{"compound": "CoCu8", "space_group": "I4/mmm", "method": "MACE-MPA-0 (machine-learned potential)", "min. optical phonon freq. at Γ (imag. as negative) [cm^-1]": 134.3}
{"compound": "ZrS2", "space_group": "P63mc", "method": "r2SCAN+rVV10", "min. optical phonon freq. at Γ (imag. as negative) [cm^-1]": 23.69}
{"compound": "monoclinic ordered Zr0.5Ti0.5Te2", "space_group": "P2/m, No. 10", "system": "under biaxial strain of -1.2% in the (100) plane", "method": "rVV10", "min. optical phonon freq. at Γ (imag. as negative) [cm^-1]": 66.00}
{"compound": "monoclinic Cu4S3Se3Zr2", "space_group": "Cm, No. 8", "system": "(001) biaxial strain, ε∥ = -4.5%, ε⊥ = 0", "method": "PET-MAD-S 1.6 (machine-learned potential)", "min. optical phonon freq. at Γ (imag. as negative) [cm^-1]": 25.31}
{"compound": "cubic MnCo2Ge (manganese cobalt germanide)", "space_group": "Fm-3m, No. 225", "system": "at 2.5 GPa", "method": "PBEsol", "min. optical phonon freq. at Γ (imag. as negative) [cm^-1]": 228.7}
{"compound": "monoclinic AsCu3S2Se2", "space_group": "C2, No. 5", "method": "PBEsol", "min. optical phonon freq. at Γ (imag. as negative) [cm^-1]": 67.90}
{"compound": "cubic intermetallic WMoCoAl", "space_group": "F-43m, No. 216", "method": "HSE06", "min. optical phonon freq. at Γ (imag. as negative) [cm^-1]": 169.5}
{"compound": "tetragonal HfZrV2Ge2 (hafnium zirconium vanadium germanide)", "space_group": "I4mm, No. 107", "system": "cell parameters taken from HfZrNb2Ge2", "method": "MACE-MPA-0 (machine-learned potential)", "min. optical phonon freq. at Γ (imag. as negative) [cm^-1]": 92.32}
{"compound": "Hf2PtS6", "space_group": "P-3m1", "method": "HSE06+D3", "min. optical phonon freq. at Γ (imag. as negative) [cm^-1]": 16.53}
{"compound": "tetragonal GeIn4S3", "space_group": "I4/mmm, No. 139", "method": "HSE06", "min. optical phonon freq. at Γ (imag. as negative) [cm^-1]": 45.66}
{"compound": "orthorhombic zinc tantalate", "space_group": "Imm2, No. 44", "method": "r2SCAN", "min. optical phonon freq. at Γ (imag. as negative) [cm^-1]": 82.33, "directionally averaged lattice thermal conductivity κL at 300 K [W/(m K)]": 5.039, "isotopically pure lattice thermal conductivity κ_pure at 300 K, averaged over x, y and z [W/(m K)]": 5.050}
{"compound": "trigonal MoO6RbTe", "space_group": "P312, No. 149", "method": "PET-OMat-S (machine-learned potential)", "min. optical phonon freq. at Γ (imag. as negative) [cm^-1]": 64.46}
{"compound": "chalcopyrite ZnSnAs2", "space_group": "I-42d", "system": "+0.5% biaxial strain in the (001) plane", "method": "LDA", "min. optical phonon freq. at Γ (imag. as negative) [cm^-1]": 63.48}
{"compound": "monoclinic ordered InSb0.75P0.25", "space_group": "Cm, No. 8", "method": "r2SCAN", "min. optical phonon freq. at Γ (imag. as negative) [cm^-1]": 30.84}
{"compound": "orthorhombic ordered Zn0.25Hg0.75Se", "space_group": "Amm2, No. 38", "method": "N12", "min. optical phonon freq. at Γ (imag. as negative) [cm^-1]": 18.20}
{"compound": "MgYSn2", "space_group": "P4/mmm", "method": "LDA", "min. optical phonon freq. at Γ (imag. as negative) [cm^-1]": 86.64}
{"compound": "orthorhombic InSnF5 (indium tin fluoride)", "space_group": "Immm, No. 71", "method": "SevenNet-0 (machine-learned potential)", "min. optical phonon freq. at Γ (imag. as negative) [cm^-1]": 43.76}
{"compound": "tetragonal ordered Sn0.5Ge0.5O2", "space_group": "I-4m2, No. 119", "method": "r2SCAN", "min. optical phonon freq. at Γ (imag. as negative) [cm^-1]": 151.1, "directionally averaged lattice thermal conductivity κL at 300 K [W/(m K)]": 14.25, "κph(300 K) perpendicular to the c axis [W/(m K)]": 15.22, "c-axis κ_lat at 300 K [W/(m K)]": 12.32, "isotopically pure lattice thermal conductivity κ_pure at 300 K, averaged over x, y and z [W/(m K)]": 14.47}
{"compound": "CoNi5", "space_group": "P4/mmm", "system": "+0.8% uniaxial strain along [110]", "method": "PBEsol", "min. optical phonon freq. at Γ (imag. as negative) [cm^-1]": 114.0}
{"compound": "tetragonal intermetallic AgCuAl2", "space_group": "I4/mmm, No. 139", "method": "PBEsol", "min. optical phonon freq. at Γ (imag. as negative) [cm^-1]": 104.9}
{"compound": "tetragonal intermetallic Sc3ZnAl2", "space_group": "P4/mmm, No. 123", "system": "under biaxial strain of -1.5% in the (110) plane", "method": "PBEsol", "min. optical phonon freq. at Γ (imag. as negative) [cm^-1]": 122.6}
{"compound": "zinc blende cadmium selenide", "space_group": "F-43m, No. 216", "system": "uniaxial [110] strain of +1.5%", "method": "r2SCAN", "min. optical phonon freq. at Γ (imag. as negative) [cm^-1]": 160.0}
{"compound": "tetragonal As3Ca4Cu4Sb", "space_group": "I4mm, No. 107", "system": "at 10 GPa", "method": "PBEsol", "min. optical phonon freq. at Γ (imag. as negative) [cm^-1]": 77.40}
{"compound": "orthorhombic intermetallic TaNb2Co2Mo", "space_group": "Cmmm, No. 65", "method": "SG4", "min. optical phonon freq. at Γ (imag. as negative) [cm^-1]": 66.92}